Computed values

DFT (PBEsol) gives vacancy-compensated Y-doped Pca2₁ Hf0.5Zr0.5O2, Y on 6.25% of cation sites and vacancies on 1.56% of O sites ((001) film with ε_xx = ε_yy = +1% in the film plane, one Hf15Zr15Y2O63 SQS supercell, homogeneous reversal via space group Pbcm, O atoms traversing the cation planes) (remark: the same calculation in r2SCAN+rVV10 missed its lab check; real films switch at far lower fields) a theoretical intrinsic coercivity from the steepest slope of the polarization-reversal path, forward of 17.1 MV/cm and a theoretical intrinsic coercivity from the steepest slope of the polarization-reversal path, backward of 16.5 MV/cm.
r²SCAN+rVV10 predicts that Pca2₁ Hf0.5Zr0.5O2 with Y on 12.5% and Nb on 12.5% of the cation sites (stress-free, one Hf12Zr12Y4Nb4O64 SQS, homogeneous ferroelectric reversal, oxygen shifting across the cation planes via the Pbcm phase) (remark: this method missed its lab check; real films switch at far lower fields) has a theoretical intrinsic coercivity from the steepest slope of the polarization-reversal path, forward of 14.6 MV/cm and a theoretical intrinsic coercivity from the steepest slope of the polarization-reversal path, backward of 14.9 MV/cm.
r²SCAN+rVV10 gives polar o-ZrO2 co-doped with cation-site Nb (3.12%) and anion-site N (1.56%) (all stresses relaxed to zero, one SQS model Zr31NbO63N, homogeneous (not domain-wall) switching with polar and spacer layers swapped) (remark: this method missed its lab check; another path to the same state is lower; real films switch at far lower fields) a theoretical intrinsic coercivity from the steepest slope of the polarization-reversal path, forward of 15.7 MV/cm and a theoretical intrinsic coercivity from the steepest slope of the polarization-reversal path, backward of 15.6 MV/cm.
DFT-LDA predicts that vacancy-compensated Sr-doped Pca2₁ ZrO2, Sr on 3.12% of cation sites and vacancies on 1.56% of O sites ((001) film with ε_xx = ε_yy = 0% in the film plane, one Zr31SrO63 SQS supercell, homogeneous reversal via space group Pbcm, O atoms traversing the cation planes) (remark: the same calculation in r2SCAN+rVV10 missed its lab check; real films switch at far lower fields) has a theoretical intrinsic coercivity from the steepest slope of the polarization-reversal path, forward of 15.5 MV/cm and a theoretical intrinsic coercivity from the steepest slope of the polarization-reversal path, backward of 15.5 MV/cm.
DFT-LDA gives Ti-doped polar orthorhombic ZrO2 (Pca2₁) with Ti on 6.25% of cation sites ((111) film, 0% biaxial strain, Zr30Ti2O64 SQS cell, homogeneous polarization switching via the tetragonal phase) (remark: the same calculation in r2SCAN+rVV10 missed its lab check; real films switch at far lower fields) a theoretical intrinsic coercivity from the steepest slope of the polarization-reversal path, forward of 10.4 MV/cm and a theoretical intrinsic coercivity from the steepest slope of the polarization-reversal path, backward of 10.0 MV/cm.
r²SCAN+rVV10 predicts that vacancy-compensated Ca-doped Pca2₁ ZrO2, Ca on 3.12% of cation sites and vacancies on 1.56% of O sites ((001) film, 0% biaxial strain, Zr31CaO63 SQS cell, homogeneous polarization switching via the tetragonal phase) (remark: this method missed its lab check; real films switch at far lower fields) has a theoretical intrinsic coercivity from the steepest slope of the polarization-reversal path, forward of 8.0 MV/cm and a theoretical intrinsic coercivity from the steepest slope of the polarization-reversal path, backward of 5.8 MV/cm.
r²SCAN+rVV10 predicts that HfO2 in the polar orthorhombic phase (space group Pca2_1, No. 29) with uncompensated V_O on 1.56% of O sites (stress: 0, cell: Hf32O63, polarization switching: homogeneous, path: via tetragonal) (remark: this method missed its lab check; real films switch at far lower fields) has a theoretical intrinsic coercivity from the steepest slope of the polarization-reversal path, forward of 19.4 MV/cm and a theoretical intrinsic coercivity from the steepest slope of the polarization-reversal path, backward of 19.6 MV/cm.
r²SCAN+rVV10 predicts that Ce-doped polar orthorhombic ZrO2 (Pca2₁) with Ce on 9.38% of cation sites (σ = 0, Zr29Ce3O64 SQS (one configuration), homogeneous P reversal through P4_2/nmc) (remark: this method missed its lab check; real films switch at far lower fields) has a theoretical intrinsic coercivity from the steepest slope of the polarization-reversal path, forward of 7.7 MV/cm and a theoretical intrinsic coercivity from the steepest slope of the polarization-reversal path, backward of 7.2 MV/cm.
r²SCAN+rVV10 gives polar orthorhombic (Pca21) HfO2 with Sn on 3.12% of the cation sites (stress-free, one quasi-random Hf31SnO64 cell, uniform polarization reversal with oxygen crossing the cation planes, through Pbcm) (remark: this method missed its lab check; real films switch at far lower fields) a theoretical intrinsic coercivity from the steepest slope of the polarization-reversal path, forward of 17.3 MV/cm and a theoretical intrinsic coercivity from the steepest slope of the polarization-reversal path, backward of 17.2 MV/cm.
r2SCAN meta-GGA predicts that Ti-doped polar orthorhombic HfO2 (Pca2₁) with Ti on 6.25% of cation sites ((001) film, -1% biaxial strain, Hf30Ti2O64 SQS cell, homogeneous polarization switching via the tetragonal phase) (remark: the same calculation in r2SCAN+rVV10 missed its lab check; real films switch at far lower fields) has a theoretical intrinsic coercivity from the steepest slope of the polarization-reversal path, forward of 16.3 MV/cm and a theoretical intrinsic coercivity from the steepest slope of the polarization-reversal path, backward of 19.2 MV/cm.
DFT-LDA predicts that (Li, Nb)-codoped w-GaN with Li on 12.5% and Nb on 12.5% of cation sites (zero stress, one Ga36Li6Nb6N48 SQS supercell, coherent switching path through the planar layered-hexagonal structure) (remark: the same calculation in r2SCAN+rVV10 missed its lab check; real films switch at far lower fields) has a theoretical intrinsic coercivity from the steepest slope of the polarization-reversal path, forward of 20.2 MV/cm and a theoretical intrinsic coercivity from the steepest slope of the polarization-reversal path, backward of 19.0 MV/cm.
DFT (PBEsol) gives wurtzite Al0.75Sc0.25N doped with Zn on 18.8% of cation sites and charge-compensated by vacancies on 6.25% of the N sites (zero stress, one Al27Sc12Zn9N45 SQS supercell, coherent switching path through the planar layered-hexagonal structure) (remark: the same calculation in r2SCAN+rVV10 missed its lab check; real films switch at far lower fields) a theoretical intrinsic coercivity from the steepest slope of the polarization-reversal path, forward of 9.8 MV/cm and a theoretical intrinsic coercivity from the steepest slope of the polarization-reversal path, backward of 11.3 MV/cm.
DFT (PBEsol) gives AlN in the wurtzite structure with 2.08% of its cations and 2.08% of its nitrogen atoms removed to form compensating vacancies (zero stress, Al47N47 supercell, homogeneous polarization switching via the layered hexagonal phase) (remark: the same calculation in r2SCAN+rVV10 missed its lab check; real films switch at far lower fields) a theoretical intrinsic coercivity from the steepest slope of the polarization-reversal path, forward of 23.9 MV/cm and a theoretical intrinsic coercivity from the steepest slope of the polarization-reversal path, backward of 23.9 MV/cm.
r2SCAN meta-GGA gives wurtzite AlN with 8.33% La on the cation sublattice ((0001) film, +1% biaxial strain, Al44La4N48 SQS cell, homogeneous polarization switching via the h-BN-like structure) (remark: the same calculation in r2SCAN+rVV10 missed its lab check; real films switch at far lower fields) a theoretical intrinsic coercivity from the steepest slope of the polarization-reversal path, forward of 32.6 MV/cm and a theoretical intrinsic coercivity from the steepest slope of the polarization-reversal path, backward of 32.1 MV/cm.
r²SCAN+rVV10 gives Pca2₁ ZrO2 with La on 3.12% and Nb on 3.12% of the cation sites (σ = 0, Zr30LaNbO64 SQS (one configuration), homogeneous P reversal through P4_2/nmc) (remark: this method missed its lab check; real films switch at far lower fields) a theoretical intrinsic coercivity from the steepest slope of the polarization-reversal path, forward of 9.4 MV/cm and a theoretical intrinsic coercivity from the steepest slope of the polarization-reversal path, backward of 9.5 MV/cm.
DFT (PBEsol) gives polar orthorhombic (Pca21) HfO2 with Y on 6.25% of the cation sites, Ce on 3.12% of the cation sites and compensating vacancies on 1.56% of the O sites (stress-free, one quasi-random Hf29Y2CeO63 cell, uniform polarization reversal with oxygen crossing the cation planes, through Pbcm) (remark: the same calculation in r2SCAN+rVV10 missed its lab check; real films switch at far lower fields) a theoretical intrinsic coercivity from the steepest slope of the polarization-reversal path, forward of 17.3 MV/cm and a theoretical intrinsic coercivity from the steepest slope of the polarization-reversal path, backward of 19.2 MV/cm.
DFT (PBEsol) gives wurtzite AlN with 25% Yb on the cation sublattice (zero stress, one Al36Yb12N48 SQS supercell, coherent switching path through the planar layered-hexagonal structure) (remark: the same calculation in r2SCAN+rVV10 missed its lab check; real films switch at far lower fields) a theoretical intrinsic coercivity from the steepest slope of the polarization-reversal path, forward of 20.4 MV/cm and a theoretical intrinsic coercivity from the steepest slope of the polarization-reversal path, backward of 18.7 MV/cm.
r²SCAN+rVV10 predicts that Pca2₁ ZrO2 with In on 6.25% and Nb on 6.25% of the cation sites (all stresses relaxed to zero, one SQS model Zr28In2Nb2O64, homogeneous (not domain-wall) switching with polar and spacer layers swapped) (remark: this method missed its lab check; another path to the same state is lower; real films switch at far lower fields) has a theoretical intrinsic coercivity from the steepest slope of the polarization-reversal path, forward of 13.6 MV/cm and a theoretical intrinsic coercivity from the steepest slope of the polarization-reversal path, backward of 13.1 MV/cm.
DFT-LDA gives Sn-doped polar orthorhombic Hf0.5Zr0.5O2 (Pca2₁) with Sn on 18.8% of cation sites (all stresses relaxed to zero, one SQS model Hf13Zr13Sn6O64, homogeneous (not domain-wall) switching with polar and spacer layers swapped) (remark: the same calculation in r2SCAN+rVV10 missed its lab check; real films switch at far lower fields) a theoretical intrinsic coercivity from the steepest slope of the polarization-reversal path, forward of 12.2 MV/cm and a theoretical intrinsic coercivity from the steepest slope of the polarization-reversal path, backward of 13.2 MV/cm.
DFT (PBEsol) gives wurtzite GaN with 25% Sc on the cation sublattice ((0001) film, +3% biaxial strain, Ga36Sc12N48 SQS cell, homogeneous polarization switching via the h-BN-like structure) (remark: the same calculation in r2SCAN+rVV10 missed its lab check; real films switch at far lower fields) a theoretical intrinsic coercivity from the steepest slope of the polarization-reversal path, forward of 19.2 MV/cm and a theoretical intrinsic coercivity from the steepest slope of the polarization-reversal path, backward of 19.0 MV/cm.
r2SCAN meta-GGA predicts that polar orthorhombic (Pca21) Hf0.5Zr0.5O2 with Ta on 3.12% of the cation sites and N on 1.56% of the anion sites (stress-free, one quasi-random Zr16Hf15TaO63N cell, uniform polarization reversal through the tetragonal structure) (remark: the same calculation in r2SCAN+rVV10 missed its lab check; real films switch at far lower fields) has a theoretical intrinsic coercivity from the steepest slope of the polarization-reversal path, forward of 13.0 MV/cm and a theoretical intrinsic coercivity from the steepest slope of the polarization-reversal path, backward of 14.5 MV/cm.
r2SCAN meta-GGA predicts that wurtzite GaN with 16.7% Lu on the cation sublattice ((0001) film, +2% biaxial strain, Ga40Lu8N48 SQS cell, homogeneous polarization switching via the h-BN-like structure) (remark: the same calculation in r2SCAN+rVV10 missed its lab check; real films switch at far lower fields) has a theoretical intrinsic coercivity from the steepest slope of the polarization-reversal path, forward of 30.2 MV/cm and a theoretical intrinsic coercivity from the steepest slope of the polarization-reversal path, backward of 30.4 MV/cm.
DFT (PBEsol) gives polar orthorhombic (Pca21) HfO2 with Ba on 3.12% of the cation sites and compensating vacancies on 1.56% of the O sites ((001) film at 0% biaxial strain, one quasi-random Hf31BaO63 cell, uniform polarization reversal with oxygen crossing the cation planes, through Pbcm) (remark: the same calculation in r2SCAN+rVV10 missed its lab check; real films switch at far lower fields) a theoretical intrinsic coercivity from the steepest slope of the polarization-reversal path, forward of 20.4 MV/cm and a theoretical intrinsic coercivity from the steepest slope of the polarization-reversal path, backward of 18.8 MV/cm.
r²SCAN+rVV10 predicts that cation-deficient wurtzite AlN with 6.25% of cation sites vacant to compensate Si on 18.8% of cation sites (zero stress, one Al36Si9N48 SQS supercell, coherent switching path through the planar layered-hexagonal structure) (remark: this method missed its lab check; real films switch at far lower fields) has a theoretical intrinsic coercivity from the steepest slope of the polarization-reversal path, forward of 31.1 MV/cm and a theoretical intrinsic coercivity from the steepest slope of the polarization-reversal path, backward of 32.0 MV/cm.